First-principles data

At the r2SCAN level, FeAs2 in Pnnm shows an electrons per atom (filled shells, Fe 3d) of 7.0, a band centre from the valence band top (filled shells, Fe 3d) of -1.36 eV, an electrons per atom (filled shells, As 4s) of 1.7, a band centre from the valence band top (filled shells, As 4s) of -10.79 eV, an electrons per atom (filled shells, As 4p) of 3.4 and a band centre from the valence band top (filled shells, As 4p) of -3.42 eV.